Computed values

formula, space group, method, remark, lowest optical-branch frequency at the BZ center (negative for an imaginary mode) [cm⁻¹]
CrRu5Si4, P4/mmm, PBEsol, not the ground state, 68.49